Relaxed structures from a DFT study of Ni on Ga's site at the perfect screw dislocation in GaP (F-43m)

They can include metastable forms and reference structures, such as a clean host or a free molecule. Learned potentials proposed many of the starting structures, and made any amorphous part.

The defect in the dipole's cell (Ga287NiP288, charge -1, net moment 2 μB), relaxed in r2SCAN:
576
Lattice="20.4179 -18.8984 1.9269 19.8643 18.8984 -1.9277 0 0 15.4207" pbc="T T T"
Ga 28.945 9.833 -0.943
P 13.309 8.987 -0.711
P 26.706 9.093 -0.734
Ga 13.306 6.629 -0.642
Ga 15.534 9.79 -0.569
Ga 24.451 13.031 -0.577
P 17.798 5.889 -0.479
P 24.486 5.941 -0.547
Ga 20.022 6.695 -0.466
P 20.009 9.057 -0.508
Ga 22.236 9.862 -0.549
P 15.53 12.15 -0.535
P 22.224 12.226 -0.489
Ga 17.75 12.958 -0.453
Ga 17.83 3.53 -0.338
P 17.728 15.317 -0.311
Ga 19.939 16.137 -0.285
P 26.897 -0.306 0.034
Ga 15.795 0.367 -0.038
Ga 39.144 0.386 0.024
P 19.867 18.492 -0.03
Ga 5.562 0.46 0.098
Ni 28.918 0.609 0.149
P 24.728 -3.493 0.382
Ga 13.577 -2.841 0.369
P 5.474 2.807 0.371
Ga 34.569 3.466 0.404
Ga 26.959 -2.642 0.489
P 32.349 2.642 0.552
Ga 7.699 3.558 0.61
Ga 11.349 -6.054 0.741
P 11.394 -3.734 0.662
P 7.7 5.928 0.713
P 29.219 -6.67 0.818
Ga 30.076 6.67 0.856
P 30.08 9.039 0.936
Ga 9.932 6.676 1.031
P 9.938 9.041 0.954
P 9.089 -6.702 1.069
P 27.833 5.956 1.138
Ga 31.434 -5.881 1.156
P 31.403 -3.49 1.245
Ga 27.851 3.6 1.176
Ga 12.177 9.792 1.168
Ga 25.593 9.877 1.233
P 12.239 2.68 1.298
P 14.439 5.859 1.329
P 25.591 12.247 1.305
Ga 16.666 6.658 1.426
Ga 23.37 6.722 1.389
P 16.657 9.019 1.375
P 23.361 9.087 1.363
Ga 18.882 9.824 1.421
Ga 14.399 12.94 1.376
P 4.554 -3.501 1.518
Ga 33.648 -2.796 1.525
Ga 6.766 -2.663 1.45
P 10.303 -0.552 1.504
P 25.628 2.787 1.512
Ga 14.456 3.496 1.473
P 21.144 5.917 1.469
P 18.869 12.185 1.469
Ga 21.091 12.994 1.462
P 18.952 2.742 1.625
Ga 21.171 3.555 1.606
P 21.057 15.353 1.615
P 33.497 -0.448 1.827
Ga 12.442 0.355 1.848
Ga 25.616 0.41 1.839
P 23.421 -0.381 1.916
Ga 2.193 0.421 1.926
Ga 19.036 0.388 1.903
Ga 35.744 0.358 1.928
P 16.827 -0.433 1.953
P 6.686 -0.324 2.005
P 19.22 -16.156 2.2
Ga 21.434 -15.337 2.216
P 21.339 -3.546 2.205
Ga 16.888 -2.791 2.192
Ga 23.557 -2.726 2.242
P 14.674 -3.605 2.316
P 35.718 2.707 2.286
Ga 4.358 3.587 2.31
P 21.413 -12.977 2.35
Ga 16.93 -12.252 2.393
Ga 23.636 -12.17 2.424
P 16.93 -9.887 2.444
Ga 19.154 -9.078 2.397
P 19.147 -6.716 2.35
Ga 14.682 -5.965 2.443
Ga 21.369 -5.904 2.356
P 14.705 -13.06 2.485
P 23.635 -9.808 2.453
P 25.866 -6.636 2.514
P 28.132 -3.483 2.537
Ga 10.197 -2.801 2.499
Ga 12.454 -9.114 2.65
Ga 25.861 -8.996 2.583
P 8.825 2.886 2.624
Ga 31.194 3.468 2.607
P 12.46 -6.756 2.666
Ga 28.106 -5.849 2.694
Ga 28.88 0.442 2.707
P 31.213 5.848 2.716
Ga 8.744 0.565 2.897
Ga 28.95 9.845 2.912
P 11.079 5.873 3.025
P 32.595 -6.75 3.078
Ga 7.964 -5.865 3.057
P 28.957 2.802 3.066
Ga 11.078 3.501 3.123
Ga 26.723 6.709 3.118
P 13.298 9.02 3.147
P 26.716 9.08 3.127
P 7.987 -3.486 3.218
Ga 13.308 6.654 3.215
Ga 30.333 -2.764 3.25
P 24.489 5.943 3.31
P 20.006 9.05 3.346
Ga 15.529 9.802 3.285
Ga 22.233 9.856 3.306
P 15.519 12.163 3.318
Ga 24.449 13.023 3.272
P 34.805 -3.6 3.43
Ga 24.515 3.58 3.428
P 17.791 5.877 3.375
Ga 20.016 6.687 3.387
P 22.223 12.218 3.364
Ga 17.742 12.967 3.403
Ga 3.406 -2.725 3.503
P 15.591 2.703 3.459
Ga 17.816 3.515 3.518
P 17.713 15.327 3.546
Ga 37.017 -2.789 3.555
P 22.294 2.775 3.551
Ga 19.926 16.143 3.574
P 3.264 -0.378 3.834
P 36.953 -0.432 3.793
P 26.828 -0.333 3.773
Ga 15.634 0.357 3.822
Ga 22.353 0.419 3.823
Ga 39.158 0.387 3.845
P 19.842 18.498 3.837
P 13.386 -0.458 3.921
P 20.156 -0.406 3.852
Ga 32.54 0.334 3.908
Ga 5.444 0.428 3.919
P 22.562 -16.123 4.121
P 18.01 -3.581 4.132
Ga 20.224 -2.761 4.105
Ga 18.077 -15.383 4.157
P 24.693 -3.505 4.233
Ga 13.525 -2.809 4.223
P 5.485 2.799 4.227
P 18.061 -13.02 4.299
Ga 20.284 -12.208 4.286
P 20.279 -9.846 4.327
P 22.498 -6.675 4.308
Ga 18.03 -5.941 4.272
Ga 26.904 -2.658 4.3
P 30.398 -0.542 4.259
Ga 34.578 3.487 4.276
P 24.758 -12.953 4.357
Ga 15.809 -9.113 4.388
Ga 22.505 -9.037 4.365
P 15.809 -6.751 4.356
Ga 24.724 -5.863 4.397
P 32.365 2.672 4.442
Ga 13.579 -12.279 4.457
Ga 26.983 -12.163 4.529
P 13.587 -9.917 4.528
P 26.984 -9.807 4.534
P 11.279 -3.511 4.497
Ga 7.689 3.674 4.506
Ga 11.299 -5.908 4.589
P 7.683 6.004 4.582
P 29.23 -6.699 4.678
Ga 30.073 6.657 4.703
Ga 29.221 -9.055 4.757
P 9.941 9.049 4.813
P 30.078 9.028 4.784
P 9.08 -6.681 4.929
Ga 9.937 6.687 4.886
Ga 31.49 -6.043 5.007
P 27.846 5.897 5.01
P 31.532 -3.729 5.083
Ga 27.858 3.511 5.085
Ga 12.178 9.794 5.059
Ga 25.584 9.877 5.08
P 12.227 2.632 5.183
P 14.433 5.842 5.181
Ga 23.366 6.717 5.244
P 16.655 9.016 5.225
P 23.357 9.081 5.217
P 25.577 12.239 5.161
Ga 14.403 12.932 5.249
Ga 6.785 -2.7 5.278
Ga 14.449 3.472 5.337
P 21.141 5.917 5.323
Ga 16.661 6.651 5.28
Ga 18.881 9.823 5.273
P 18.872 12.187 5.319
Ga 21.095 12.997 5.314
P 4.561 -3.515 5.366
Ga 33.709 -2.84 5.382
P 25.621 2.796 5.37
Ga 8.715 0.523 5.515
P 18.952 2.741 5.476
Ga 21.17 3.556 5.457
P 21.067 15.359 5.463
P 33.769 -0.485 5.705
P 16.823 -0.441 5.749
Ga 19.022 0.385 5.728
Ga 25.708 0.446 5.661
P 6.577 -0.373 5.793
P 23.485 -0.368 5.775
Ga 2.186 0.421 5.811
Ga 35.918 0.36 5.786
Ga 12.356 0.319 5.917
P 19.22 -16.158 6.048
Ga 16.879 -2.795 6.032
Ga 21.434 -15.343 6.066
P 14.667 -3.613 6.139
P 21.346 -3.54 6.069
Ga 23.564 -2.716 6.107
P 35.751 2.704 6.135
Ga 4.355 3.587 6.15
P 21.414 -12.982 6.203
P 19.149 -6.711 6.211
Ga 21.373 -5.9 6.215
Ga 16.934 -12.244 6.251
Ga 23.637 -12.174 6.279
P 16.932 -9.88 6.304
P 23.631 -9.814 6.307
Ga 19.156 -9.073 6.255
Ga 14.679 -5.973 6.283
P 14.71 -13.046 6.352
Ga 25.86 -9.02 6.434
P 25.854 -6.66 6.363
P 28.09 -3.513 6.357
P 8.82 2.763 6.414
Ga 12.45 -9.12 6.47
P 12.451 -6.757 6.461
Ga 28.087 -5.872 6.534
Ga 31.177 3.488 6.494
Ga 10.197 -2.895 6.566
P 30.445 -0.577 6.59
P 31.204 5.863 6.577
Ga 28.946 9.831 6.764
Ga 7.944 -5.878 6.923
Ga 30.342 -2.897 6.9
P 10.292 -0.57 6.908
P 11.066 5.867 6.876
Ga 26.71 6.729 6.948
P 32.594 -6.749 6.998
P 28.96 2.744 7.018
Ga 11.04 3.501 6.952
P 13.309 8.986 7.002
P 26.707 9.088 6.97
P 7.948 -3.514 7.104
Ga 13.307 6.628 7.069
Ga 15.534 9.789 7.142
Ga 24.451 13.031 7.13
P 17.799 5.888 7.231
P 24.487 5.938 7.163
Ga 20.023 6.694 7.244
P 20.009 9.056 7.202
Ga 22.236 9.862 7.16
P 15.531 12.148 7.177
P 22.224 12.226 7.22
P 34.807 -3.61 7.321
P 15.618 2.71 7.321
Ga 24.508 3.575 7.301
Ga 17.75 12.958 7.258
Ga 37.015 -2.793 7.428
Ga 3.418 -2.716 7.352
P 22.286 2.774 7.405
Ga 17.831 3.529 7.374
P 17.728 15.317 7.402
Ga 19.938 16.137 7.427
Ga 32.489 0.306 7.563
P 3.343 -0.366 7.694
P 20.125 -0.402 7.699
P 26.722 -0.374 7.68
P 36.957 -0.44 7.711
Ga 15.797 0.366 7.675
Ga 22.335 0.417 7.656
Ga 39.151 0.386 7.733
P 19.864 18.492 7.684
P 13.644 -0.484 7.759
Ga 5.56 0.46 7.808
P 22.556 -16.12 7.979
Ga 18.094 -15.372 8.011
P 17.993 -3.574 7.985
Ga 20.21 -2.757 7.958
Ga 28.867 0.511 7.96
Ga 20.291 -12.205 8.139
Ga 18.02 -5.935 8.127
P 24.705 -3.514 8.091
Ga 13.578 -2.842 8.08
P 5.473 2.807 8.081
Ga 34.582 3.467 8.116
P 18.07 -13.014 8.153
P 24.76 -12.951 8.216
P 20.284 -9.845 8.181
Ga 15.801 -9.105 8.245
Ga 22.508 -9.037 8.221
P 15.796 -6.741 8.212
P 22.501 -6.678 8.165
Ga 26.932 -2.697 8.184
Ga 13.572 -12.258 8.316
Ga 24.728 -5.871 8.252
P 32.366 2.63 8.27
Ga 7.698 3.557 8.32
Ga 26.98 -12.145 8.414
P 13.57 -9.887 8.384
P 26.985 -9.79 8.404
P 11.395 -3.735 8.372
P 7.7 5.928 8.424
P 29.223 -6.675 8.53
Ga 11.349 -6.054 8.45
Ga 29.227 -9.042 8.616
Ga 30.08 6.68 8.567
P 30.083 9.046 8.646
Ga 9.932 6.674 8.742
P 9.938 9.04 8.666
P 9.089 -6.704 8.778
Ga 31.443 -5.904 8.874
Ga 27.838 3.664 8.925
P 27.827 5.998 8.86
Ga 12.178 9.788 8.884
Ga 25.592 9.879 8.937
P 31.422 -3.517 8.967
P 12.239 2.68 9.008
P 14.44 5.858 9.04
P 25.591 12.248 9.012
Ga 16.667 6.657 9.136
Ga 23.372 6.721 9.1
P 16.657 9.019 9.086
P 23.362 9.086 9.072
Ga 18.882 9.824 9.131
Ga 14.402 12.935 9.091
P 4.554 -3.501 9.226
Ga 33.664 -2.808 9.24
Ga 6.766 -2.663 9.159
P 10.303 -0.551 9.213
P 25.633 2.795 9.228
Ga 14.456 3.496 9.184
P 21.146 5.917 9.179
P 18.87 12.185 9.18
Ga 21.091 12.994 9.172
P 18.955 2.741 9.337
Ga 21.174 3.554 9.32
P 21.057 15.353 9.326
P 33.535 -0.459 9.55
P 23.415 -0.378 9.633
Ga 2.192 0.421 9.638
Ga 12.442 0.355 9.558
Ga 19.041 0.388 9.621
Ga 25.601 0.424 9.561
Ga 35.772 0.357 9.642
P 16.831 -0.432 9.667
P 6.684 -0.324 9.715
P 19.223 -16.156 9.909
Ga 21.436 -15.336 9.926
P 21.338 -3.545 9.917
Ga 16.89 -2.79 9.904
P 14.675 -3.603 10.027
Ga 23.555 -2.725 9.958
P 35.73 2.707 9.996
Ga 4.358 3.588 10.021
P 21.414 -12.976 10.06
Ga 16.933 -12.251 10.102
Ga 23.636 -12.17 10.134
Ga 19.155 -9.077 10.108
P 19.146 -6.715 10.061
Ga 21.369 -5.903 10.067
P 14.708 -13.059 10.195
P 16.93 -9.886 10.154
P 23.636 -9.807 10.164
P 25.866 -6.636 10.224
Ga 14.683 -5.963 10.154
P 28.129 -3.478 10.243
Ga 10.197 -2.801 10.208
Ga 25.861 -8.997 10.294
P 8.825 2.886 10.334
Ga 31.22 3.492 10.324
Ga 12.457 -9.11 10.36
P 12.461 -6.752 10.376
Ga 28.106 -5.851 10.401
P 31.222 5.867 10.427
Ga 8.743 0.565 10.606
Ga 28.896 0.564 10.554
Ga 28.951 9.853 10.622
P 11.079 5.873 10.736
P 32.597 -6.755 10.8
Ga 7.964 -5.864 10.765
P 28.969 2.89 10.808
Ga 11.078 3.501 10.833
Ga 26.713 6.74 10.837
P 26.712 9.102 10.839
P 7.987 -3.486 10.927
Ga 13.308 6.652 10.927
P 13.299 9.019 10.86
Ga 30.34 -2.781 10.957
P 24.49 5.945 11.022
Ga 15.53 9.8 10.997
Ga 22.234 9.856 11.015
P 15.52 12.161 11.032
Ga 24.45 13.023 10.981
P 34.807 -3.606 11.15
P 17.792 5.878 11.086
Ga 20.017 6.688 11.098
P 20.007 9.05 11.056
P 22.224 12.218 11.073
Ga 17.743 12.966 11.115
Ga 3.406 -2.725 11.213
P 15.592 2.703 11.169
Ga 17.816 3.516 11.229
Ga 24.52 3.58 11.153
Ga 37.018 -2.791 11.27
P 22.299 2.776 11.266
P 17.713 15.326 11.26
Ga 19.926 16.143 11.286
P 3.263 -0.378 11.545
P 36.951 -0.435 11.518
P 26.841 -0.312 11.477
Ga 15.634 0.357 11.533
P 13.386 -0.457 11.631
P 20.17 -0.402 11.571
Ga 5.444 0.428 11.629
Ga 22.374 0.421 11.556
Ga 32.577 0.352 11.616
Ga 39.157 0.386 11.562
P 19.842 18.498 11.552
P 22.562 -16.122 11.832
P 18.015 -3.578 11.844
Ga 20.229 -2.757 11.82
Ga 18.085 -15.381 11.866
P 24.699 -3.493 11.944
Ga 13.526 -2.808 11.933
P 30.444 -0.545 11.946
P 5.485 2.799 11.938
P 18.065 -13.017 12.009
Ga 20.287 -12.205 11.996
P 20.282 -9.843 12.037
P 22.502 -6.67 12.018
Ga 18.033 -5.937 11.984
Ga 26.915 -2.652 12.017
Ga 34.592 3.494 11.985
P 24.758 -12.952 12.068
Ga 15.814 -9.107 12.099
Ga 22.508 -9.032 12.075
P 15.813 -6.747 12.066
Ga 24.728 -5.855 12.108
Ga 13.589 -12.269 12.167
Ga 26.983 -12.163 12.24
P 13.592 -9.909 12.238
P 26.984 -9.805 12.246
P 11.279 -3.507 12.207
P 32.382 2.682 12.152
Ga 7.688 3.674 12.216
Ga 11.3 -5.903 12.299
P 7.684 6.005 12.293
P 29.227 -6.694 12.389
Ga 30.077 6.675 12.417
Ga 29.22 -9.052 12.468
P 30.081 9.042 12.494
P 9.94 9.051 12.523
P 9.081 -6.674 12.639
Ga 9.937 6.689 12.596
Ga 31.484 -6.035 12.722
P 27.844 5.941 12.723
P 31.521 -3.717 12.805
Ga 27.862 3.574 12.826
Ga 12.176 9.798 12.769
Ga 25.582 9.884 12.797
P 12.226 2.633 12.893
P 14.434 5.841 12.892
P 16.656 9.015 12.936
P 23.357 9.083 12.928
P 25.576 12.244 12.874
Ga 6.785 -2.7 12.988
Ga 14.449 3.471 13.047
P 21.141 5.918 13.033
Ga 16.662 6.651 12.99
Ga 23.365 6.72 12.957
Ga 18.882 9.823 12.984
P 18.873 12.186 13.03
Ga 14.4 12.935 12.959
Ga 21.097 12.997 13.024
P 4.561 -3.515 13.075
Ga 33.703 -2.836 13.095
P 25.637 2.802 13.089
Ga 8.715 0.523 13.225
P 18.951 2.742 13.186
Ga 21.169 3.558 13.169
P 21.068 15.359 13.173
P 33.743 -0.486 13.437
Ga 19.023 0.386 13.439
Ga 25.794 0.455 13.445
P 6.577 -0.373 13.503
P 16.824 -0.439 13.459
P 23.54 -0.354 13.5
Ga 2.186 0.421 13.523
Ga 35.9 0.358 13.509
Ga 12.354 0.32 13.627
Ga 16.881 -2.793 13.742
P 19.221 -16.158 13.761
Ga 21.435 -15.343 13.777
P 14.668 -3.61 13.849
P 21.358 -3.532 13.78
Ga 23.579 -2.703 13.826
P 35.749 2.704 13.849
P 21.415 -12.981 13.914
P 19.155 -6.706 13.921
Ga 21.38 -5.892 13.927
Ga 4.355 3.587 13.861
Ga 16.939 -12.239 13.961
Ga 23.637 -12.172 13.99
P 16.936 -9.876 14.015
P 23.631 -9.812 14.018
Ga 19.16 -9.068 13.966
Ga 14.681 -5.97 13.994
P 14.717 -13.04 14.062
Ga 25.86 -9.017 14.145
P 25.853 -6.657 14.073
P 28.078 -3.505 14.071
P 8.82 2.763 14.124
Ga 12.454 -9.112 14.181
P 12.453 -6.751 14.171
Ga 28.082 -5.863 14.245
Ga 31.161 3.504 14.191
Ga 10.196 -2.894 14.277
P 30.307 -0.509 14.262
P 31.209 5.875 14.284
Ga 7.945 -5.876 14.635
Ga 30.315 -2.836 14.597
P 10.29 -0.569 14.62
P 11.066 5.867 14.586
P 32.59 -6.743 14.709
P 28.975 2.694 14.668
Ga 11.039 3.501 14.662
Ga 26.709 6.736 14.671
P 7.948 -3.512 14.815
P 34.8 -3.607 15.033
P 15.617 2.71 15.03
Ga 24.508 3.577 15.012
Ga 37.01 -2.793 15.139
Ga 3.42 -2.717 15.062
P 22.285 2.775 15.114
Ga 32.4 0.319 15.267
P 3.345 -0.367 15.404
P 20.132 -0.4 15.405
P 36.949 -0.44 15.426
Ga 22.347 0.417 15.363
P 13.642 -0.484 15.468
P 22.556 -16.12 15.691
Ga 18.094 -15.373 15.724
P 17.997 -3.572 15.695
Ga 20.213 -2.755 15.667
Ga 20.292 -12.204 15.85
Ga 18.023 -5.933 15.837
P 18.071 -13.013 15.864
P 24.76 -12.95 15.926
P 20.287 -9.842 15.892
Ga 22.511 -9.031 15.931
P 15.799 -6.738 15.922
P 22.508 -6.67 15.876
Ga 13.576 -12.252 16.026
Ga 15.804 -9.101 15.955
Ga 24.736 -5.854 15.963
Ga 26.98 -12.143 16.124
P 13.573 -9.882 16.093
P 26.985 -9.788 16.114
Ga 29.226 -9.037 16.325
